First-principles data

D022 hafnium trialuminide | r²SCAN | shear modulus 94 GPa | Young's modulus E 221 GPa